First-principles data

At the dielectric-dependent r²SCAN hybrid on r²SCAN geometries level, interstitial Na at the threading edge (a-type) dislocation in AlN (space group P63mc) (Burgers vector 1/3⟨11-20⟩, line along [0001], glide plane (1-100), core structure: 4 ring, one defect per 10.0 Å of line) (remark: the same calculation in r2SCAN missed its lab check in Si; the clean core has a lower form, which was corrected for; the core shifts or is rebuilt, so it depends on the defects' spacing) shows a dislocation binding energy of the defect with charge +1, positive if attractive of 3.52 eV.